1. SrNbO3 [Cmcm], at 5 GPa: PBE computed E_gap 0.0 eV
2. CoMgTi4O8 [F-43m]: AM05 N(E) within ~0.4 eV of EF 0.654 states/eV per atom, spin polarization around the Fermi energy -32.47 %, largest atomic spin magnetic moment 1.891 Bohr magnetons
3. CuZnSn2O6 [R3]: vdW-DF-cx magnetic moment per atom 0.1 Bohr magnetons per atom
4. WMoCuAl5 [P4/mmm], -0.8% (001) biaxial strain: revTPSS (remark: doubtful) N(E) within ~0.2 eV of EF 0.122 states/eV per atom